Calculated properties

Calculations on a neutral Mg monovacancy (V_Mg) in MgAg2AsS4 [I-4] (32-atom simulation cell) with HSE06 yield a density of states within about 0.4 eV of the Fermi level of 0.257 states/eV per atom.

Calculations on neutral antisite Mn on the Au sublattice (Mn_Au) (site 3 of 5) in MnAu12Ag3 [P4/mmm] (32-atom simulation cell) with PBEsol yield a density of states within about 0.4 eV of the Fermi level of 0.350 states/eV per atom, a spin polarisation near the Fermi level of -9.16 %, a net spin moment of the cell of 12.89 μB and a largest spin moment on one atom of 4.159 μB.

With PBEsol, we obtain for Y2CuAl3 [P3m1] a density of states within about 0.4 eV of the Fermi level of 0.525 states/eV per atom.

Calculations on Se substituting for S (6-fold site) in Sc6ZrS8 [Fm-3m] (1 in 32) with SCAN+rVV10 yield a density of states within about 0.4 eV of the Fermi level of 0.505 states/eV per atom.

Calculations on a Se-for-S substitution (Se_S) in La6SbTe3S2 [C2/m] (substitution level 1/6) with r2SCAN+D4 yield a density of states within about 0.4 eV of the Fermi level of 0.521 states/eV per atom.

With HSE06, we obtain for an O-for-N substitution (O_N) (6-fold site) in SrHf3N4 [P6_3/mmc] (substitution level 1/24) a density of states within about 0.4 eV of the Fermi level of 0.183 states/eV per atom.

With SG4, we obtain for Y8SbAs3Te4 [R-3m] a density of states within about 0.4 eV of the Fermi level of 0.374 states/eV per atom.

Calculations on a neutral Nb monovacancy (V_Nb) (site 1 of 2) in Nb4AlC2As [P-6m2] (32-atom simulation cell) with SG4 yield a density of states within about 0.4 eV of the Fermi level of 0.383 states/eV per atom.